DFT results

InCrBF6 [P1], O substituting for F (site 4 of 6), 16.7% O
functional: PBEsol+DMFT
highest long-lived on-site d-electron moment in the paramagnetic (PM) phase: 3.250 μ_B
largest instantaneous d-shell magnetic moment: 3.380 μ_B

Ba3Cu2O6 [I4/mmm, #139]
functional: PBEsol+DMFT
highest long-lived on-site d-electron moment in the paramagnetic (PM) phase: 0.232 μ_B
largest instantaneous d-shell magnetic moment: 0.910 μ_B
quasiparticle mass enhancement 1/Z: 1.357

Nb2WSi6 [C222, #21], Al on the Si site (next to 2 Nb, 9 Si and 3 W), dopant: Al, 16.7%
functional: PBEsol+DMFT
highest long-lived on-site d-electron moment in the paramagnetic (PM) phase: 0.076 μ_B
largest instantaneous d-shell magnetic moment: 1.716 μ_B

CrFe4Rh [F-43m, #216], neutral Rh vacancy, periodic cell with 24 atoms
functional: PBEsol+DMFT
highest long-lived on-site d-electron moment in the paramagnetic (PM) phase: 3.941 μ_B
largest instantaneous d-shell magnetic moment: 4.111 μ_B